one Cd atom on a free-standing 1H-MoTe2 sheet with an isolated Mo vacancy / r2SCAN+rVV10 (remark: not checked against measurements; a trap on the path costs more to leave; assumes that the spin changes freely) / through-sheet diffusion barrier from where the atom lands: 0.34 eV
Cr adatom on freestanding pristine 1H-WSe2 monolayer, biaxially stretched by 4% / HSE06+rVV10 on r2SCAN+rVV10 geometries (remark: not checked against measurements; the top is a crossing of two electronic states) / through-sheet diffusion barrier from where the atom lands: 1.14 eV / trans-sheet penetration energy barrier measured from the deepest adsorption or binding site: 0.80 eV
one silicon atom on suspended defect-free monolayer 1H-WSe2 / rev-vdW-DF2 on r2SCAN+rVV10 geometries (remark: r2SCAN+rVV10 missed the one such barrier measured; bonds of the sheet break open; new bonds form within the sheet; a trap on the path costs more to leave; the atom probably desorbs more easily than it passes; assumes that the spin changes freely; partly strain, at r2SCAN+rVV10's lattice constant) / permeation barrier across the sheet relative to the landing site: 1.47 eV